{"formula": "the gas-phase ion-pair formation e⁻ + PCl2(NHMe) → PCl(NHMe)⁺ + Cl⁻ + e⁻", "xc": "PBE0-D3(BJ)//ωB97X-D3(BJ)", "remark": "not checked against measurements", "thermochemical reaction threshold ΔE(0 K) [eV]": 6.92}